Q: What does MACE-MPA-0 (machine-learned potential) give for tetragonal intermetallic Mg$_2$Y$_3$Hf in No. 123?
A: The softest optical mode frequency at q = 0 (negative if unstable) is 58.90 cm-1.

Task: estimate the PBEsol+DMFT result for trigonal MoTiSi$_3$C$_5$ in No. 156 (+2% equibiaxial strain in (0001)).
Answer: long-time d-shell moment in the paramagnet (maximum over sites) 0.269 μ_B, largest instantaneous d-electron local moment 1.773 μ_B and quasi-particle mass in units of the bare band mass 1.144

Q: What does TM give for Nb2MoCN2 in Amm2?
A: The cell volume per atom is 10.7 Å3/atom.

Task: estimate the PBEsol result for SnGeSi6 in Pmm2 (+4.5% shear strain between [010] and [001]).
Answer: softest optical mode frequency at q = 0 (negative if unstable) 67.98 cm-1

Q: What does MACE-MPA-0 (machine-learned potential) give for orthorhombic IrSi$_2$ (iridium silicide) in No. 58?
A: The arithmetic mean of the Voigt and Reuss shear moduli is 69.60 GPa, the VRH-averaged elastic modulus E is 183.8 GPa, the Voigt-Reuss-Hill Poisson ratio ν$_{VRH}$ is 0.321, the longitudinal wave velocity of the polycrystalline aggregate is 5.535 km/s, the polycrystalline shear wave velocity is 2.845 km/s and the Debye temperature Θ$_D$ from the average sound velocity is 376.5 K.

Q: What does LDA give for orthorhombic Zr$_2$Ag$_3$Ge (zirconium silver germanide) in No. 25?
A: The E$_{form}$ is -0.27 eV per atom.

Task: estimate the r2SCAN result for ScZr2Al in P4/mmm (remark: without LO-TO splitting).
Answer: highest phonon wavenumber at q = 0 (without LO–TO splitting) 290 cm-1

Q: What does PET-MAD-S 1.6+D3(BJ) (machine-learned potential) give for monoclinic ordered LaTe$_{0.25}$Se$_{0.75}$At in No. 8 (remark: without LO-TO splitting)?
A: The highest phonon wavenumber at q = 0 (without LO–TO splitting) is 187 cm-1.

Task: estimate the r2SCAN result for tetragonal Y$_2$La$_2$O (yttrium lanthanum oxide) in No. 123 (lattice parameters set to Y$_2$Sc$_2$O values).
Answer: ρλ product along [001] 11.96 10⁻¹⁶ Ω m²

Q: What does PBEsol give for Mg3Zn3S2Se2Te2 in P1?
A: The electron effective mass is 0.15 m_0.

Q: What does TASK give for trigonal Mg$_2$BeP$_2$ (magnesium beryllium phosphide) in No. 156?
A: The computed direct gap E$_g$,dir is 2.951 eV.

Task: estimate the r2SCAN result for MgCdSeTe in R3m (at 1 GPa).
Answer: computed direct gap E$_g$,dir 1.559 eV

Task: estimate the PET-OMat-S (machine-learned potential) result for AgZn2AlO4 in I-42m (remark: without LO-TO splitting).
Answer: highest phonon wavenumber at q = 0 (without LO–TO splitting) 699 cm-1

Task: estimate the PBEsol+D3(BJ) result for cristobalite-type PNO in No. 24 ([100] axis strained uniaxially by -1.6%).
Answer: cell volume per atom 12.0 Å3/atom

Q: What does HSE06 give for Ca2SiAl in Cmcm?
A: The softest optical mode frequency at q = 0 (negative if unstable) is 118.4 cm-1.

Task: estimate the PBEsol result for monoclinic ordered La$_2$Sc$_2$Se$_{0.5}$S$_{0.5}$ in No. 12.
Answer: K$_0$ 49 GPa

Q: What does LDA (VWN) give for tetragonal CsMg$_4$P$_3$ (cesium magnesium phosphide) in No. 123?
A: The computed direct gap E$_g$,dir is 1.439 eV.

Q: What does DSH give for SnCd4S2Te3 in R3m?
A: The computed band gap is 1.24 eV.

Q: What does r2SCAN give for tetragonal YAsTe in No. 129?
A: The cell volume per atom is 25.3 Å3/atom.

Task: estimate the OFR2 result for tetragonal SrAuZn$_2$Ge (strontium gold zinc germanide) in No. 107 (lattice parameters set to CaAuZn$_2$Ge values).
Answer: mean density of states in a window of roughly ±0.2 eV centred on E$_F$ 0.293 states/eV per atom

Task: estimate the LDA result for cubic LuRu$_3$B (lutetium ruthenium boride) in No. 221.
Answer: E$_{form}$ -0.25 eV per atom

Task: estimate the PBEsol result for MgY2F8 in C2/m (+3% uniaxial strain along [010]) (remark: without LO-TO splitting).
Answer: highest phonon wavenumber at q = 0 (without LO–TO splitting) 599 cm-1

Task: estimate the r2SCAN result for rhombohedral TiVMo$_2$O$_6$ (titanium vanadium molybdenum oxide) in No. 146 (+2.4% equibiaxial strain in (0001)) (remark: doubtful: the cells may be in different spin or electronic states, so their differences needn't come from the stated change).
Answer: softest optical mode frequency at q = 0 (negative if unstable) 125.7 cm-1

Task: estimate the SevenNet-l3i5 (machine-learned potential) result for trigonal Ba$_3$Au$_2$Zn$_2$As$_4$ (barium gold zinc arsenide) in No. 164 ([1-100] axis strained uniaxially by +3%).
Answer: softest optical mode frequency at q = 0 (negative if unstable) 27.50 cm-1

Task: estimate the r2SCAN+rVV10 result for monoclinic PtB (platinum boride) in No. 12.
Answer: mean density of states in a window of roughly ±0.4 eV centred on E$_F$ 0.255 states/eV per atom

Q: What does N12-SX give for rhombohedral ordered Ga$_{0.5}$Al$_{0.5}$P$_{0.5}$As$_{0.5}$ in No. 160?
A: The computed direct gap E$_g$,dir is 2.284 eV.

Q: What does HSE06 give for Rh3NiGa2 in P-3m1 (+1.5% shear strain between [0001] and [11-20])?
A: The computed band gap is 0.00 eV.

Task: estimate the PBEsol result for orthorhombic CdAl$_2$O$_4$ (cadmium aluminum oxide) in No. 62.
Answer: ε$_s$ 13.7

Q: What does PET-MAD-S 1.6 (machine-learned potential) give for hexagonal ZnTe (zinc telluride) in No. 181 ([0001] axis strained uniaxially by +1.5%)?
A: The softest optical mode frequency at q = 0 (negative if unstable) is 53.22 cm-1.

Task: estimate the PBEsol result for MgZn2O3 in P3m1 (+1% biaxial strain in the (0001) plane).
Answer: cell volume per atom 12.0 Å3/atom

Task: estimate the r2SCAN result for orthorhombic NiGe$_2$ (nickel germanide) in No. 58.
Answer: density ρ 7.369 g/cm^3, mean nearest-neighbour distance 2.388 angstrom, unit-cell parameter a 5.690 angstrom, unit cell dimension b 5.790 angstrom, c 2.790 angstrom and mean distance d$_{avg}$ of the 6 nearest atoms from the Ge site 2.552 angstrom

Task: estimate the PET-OMat-S (machine-learned potential) result for tetragonal Mg$_2$PbSe$_4$ (magnesium lead selenide) in No. 121.
Answer: cell volume per atom 30.4 Å3/atom